Calculations on V_As defect in the interface region of HfO$_{2}$ on GaAs(110) (3.1 Å deep in GaAs, measured from interface 1 (upper (110) face of GaAs against HfO$_{2}$), 4 Ga neighbours) with TASK (remark: one site in one model; the defect moves or rebonds away from this site; the same calculation in HSE06 missed its lab check) yield a transition level above valence band of GaAs (+1/-1) of 0.52 eV.
With TASK, we obtain for an As vacancy with added H near the interface of Al2O3 on Ga-terminated GaAs(001) (1.7 Å into the GaAs from interface 1, the upper cation-terminated (001) face of GaAs against Al2O3) (remark: one site in one model; the passivant doesn't stay bonded at the defect; includes a wider rearrangement of the stack; its depth differs with its charge; the same calculation in HSE06 missed its lab check) a transition level above valence band of GaAs (+2/0) of 0.19 eV and a transition level above valence band of GaAs (0/-2) of 1.11 eV.